First-principles data

HfZrO4 (hafnium zirconium oxide) (space group #7), complex formed by interstitial hydrogen and tantalum at the hafnium position, polar orthorhombic phase, Hf and Zr in alternate (001) planes, charge 0, atom: Ta with 1 H at 1.78 Å and 7 O at 1.99 to 2.23 Å, part of the defect by HSE06 ΔSCF on r2SCAN geometries (remark: such values missed their lab check, which had only other elements; the frozen core may make Ta's shifts 10 to 20% too large) -> Ta 4f core-level shift with respect to Ta_Hf in the +1 charge state -0.87 eV